First-principles data

HfTa2 [P63/mmc] by PBEsol with spin–orbit coupling => Tc assuming an effective Coulomb repulsion μ* of 0.10 4.3 K, Tc assuming an effective Coulomb repulsion μ* of 0.16 2.2 K
L12 ZrRh3 [Pm-3m] by r2SCAN meta-GGA => ħω_ph at 50% of cumulative ρ(77 K) 18 meV
BaF8In2 [C2/m], CB electrons by r2SCAN with spin–orbit coupling => max. power factor/τ (T = 300 K) 2.9 ×10¹⁰ W/(m K² s), max. power factor/τ (T = 600 K) 8.0 ×10¹⁰ W/(m K² s), max. power factor/τ (T = 900 K) 14 ×10¹⁰ W/(m K² s)
LaUO2Cl2 [P4mm], at 600 K by r2SCAN+U => median group velocity of heat-carrying phonons along the direction of highest thermal conductivity 2.1 km/s, median relaxation time of heat-carrying phonons along the highest-κ direction 2.0 ps
As2Te2O9 [Cc] by r2SCAN meta-GGA (remark: signs depend on the cell's orientation) => piezoelectric charge constant (d11) 1.3 pC/N, piezoelectric charge constant (d12) 2.2 pC/N, piezoelectric charge constant (d13) 0.4 pC/N, piezoelectric charge constant (d15) 1.6 pC/N, piezoelectric charge constant (d24) -4.8 pC/N, piezoelectric charge constant (d26) -2.7 pC/N
γ-CuTi, temp. 300 K by r2SCAN meta-GGA => 100 × F_cubic/F_harmonic at classical thermal displacements 14, percentage of the inverse lifetime of heat-carrying phonons due to four-phonon collisions 10, off-diagonal contribution to lattice thermal conductivity in percent 1
FO10Rb2ScSi4 [I4/m], CB electrons by HSE06 with spin–orbit coupling => maximum PF/τ at room temperature with a Seebeck coefficient of at least 100 μV/K in magnitude 3.2 ×10¹⁰ W/(m K² s)
hausmannite (trimanganese tetraoxide), temp. 300 K by r2SCAN+U => κL along a in a single 100 nm grain 10 W/m·K, b-axis lattice thermal conductivity of a single 100 nm grain 10 W/m·K, c-axis lattice thermal conductivity of a single 100 nm grain 4.7 W/m·K
Cl18HLi6Zr6 [P1] by r2SCAN and HSE06 => maximum e33 over all directions 0.22 C/m², absolute hydrostatic piezoelectric constant dh 0.7 pC/N, piezoelectric voltage constant g33 maximized over crystal orientation 117 mV m/N, largest effective e31 of a substrate-clamped film 0.33 C/m², energy-harvesting figure of merit FOM_max 1.2 GPa
Ni2PtS6 [C2/m] by r2SCAN+rVV10 => √⟨u_a²⟩ of S at 298 K 0.097 angstrom, b-axis RMS displacement of S at 298 K 0.082 angstrom, u_rms of S along c at 298 K 0.090 angstrom
monoclinic aluminum niobate by r2SCAN meta-GGA => O rms displacement ⟨u²⟩^(1/2) per Cartesian component at 0 K 5.4 pm, O rms displacement ⟨u²⟩^(1/2) per Cartesian component at room temperature 7.5 pm, Al rms displacement ⟨u²⟩^(1/2) per Cartesian component at 0 K 4.3 pm, Al rms displacement ⟨u²⟩^(1/2) per Cartesian component at room temperature 6.1 pm, Nb rms displacement ⟨u²⟩^(1/2) per Cartesian component at 0 K 3.0 pm, Nb rms displacement ⟨u²⟩^(1/2) per Cartesian component at room temperature 5.2 pm
M'-type lutetium tantalate by r2SCAN meta-GGA => average self-force constant of Lu 217 N/m, average self-force constant of Ta 590 N/m, average self-force constant of O 238 N/m
BaFSbSe2 [P-1] by r2SCAN+rVV10 (remark: without LO-TO splitting) => highest Γ-point phonon frequency 296 1/cm
AlGa3P4 [I-42m] by r2SCAN meta-GGA => mean CLTE (1000 K) 6.0 ×10⁻⁶ K⁻¹, mean CLTE (1300 K) 6.1 ×10⁻⁶ K⁻¹
BiFO3S [P21/m], holes by HSE06 with spin–orbit coupling => thermopower at 600 K for a doping level of 1e+18 cm⁻³ 730 uV/K, thermopower at 600 K for a doping level of 1e+19 cm⁻³ 532 uV/K, thermopower at 600 K for a doping level of 1e+20 cm⁻³ 334 uV/K, thermopower at 600 K for a doping level of 1e+21 cm⁻³ 144 uV/K
Au2K2S4Sn [P-1] by r2SCAN and r2SCAN+rVV10 => static relative permittivity 9